Calculated properties

| compound | space group | system | theory | net magnetic moment μ [μ_B/atom] | experiment |
|---|---|---|---|---|---|
| bcc iron | - | - | DFT (LDA) | 2.0 | saturation moment per atom = 2.22 μB (bulk) |
| Li2MnCl4 | I-42m | +1.6% biaxial strain in the (001) plane | DFT-HSE06 | 0.7 | - |
| Zn2MnSrBaAs2O2 | I4mm | +1% biaxial strain in the (001) plane | DFT-PBEsol | 0.5 | - |
| Fe$_{7}$Al$_{2}$ | P-3m1 | at 2.5 GPa | DFT-r2SCAN | 1.8 | - |
| VFePdNi | P2/m | same cell size and shape as MnFePdNi | WC | 0.6 | - |
| NiCu$_{2}$Mn$_{2}$O$_{6}$ | R3 | - | AM05 | 0.2 | - |
| Ni2Cu3 | Immm | - | AM05 | 0.0 | - |
| CeReIn5 | P4/mmm | - | DFT (LDA) | 0.0 | - |
| Ni$_{7}$Pd$_{2}$ | P-31m | - | DFT-PBEsol | 0.6 | - |
| MnCo$_{2}$Ga$_{3}$ | P4/mmm | - | DFT-r2SCAN | 0.4 | - |
| Ni$_{5}$PdIn$_{2}$ | I4/mmm | - | PBEsol+SOC | 0.2 | - |
| Fe$_{2}$Pd$_{3}$Ni$_{3}$ | Pm | biaxial ε$_{∥}$ = -0.75%, (001) plane | DFT-PBEsol | 1.0 | - |